DFT results

When ZrNbPd2Si4 (Pm) is calculated with PET-OMAD-S (machine-learned potential), the formation enthalpy is -0.55 eV atom⁻¹.

When Hg₄Se₂SnTe₃ (R3̄m, no. 166) is calculated with PET-OMat-S (machine-learned potential), the formation enthalpy is -0.10 eV atom⁻¹.

We ran DFT-PBEsol on BeHgPbSe₄ (Aem2, no. 39) and found that its formation enthalpy is -0.25 eV atom⁻¹.

When YTi3N4 (P63/mmc) is calculated with DFT-PBEsol, the formation enthalpy is -1.82 eV atom⁻¹.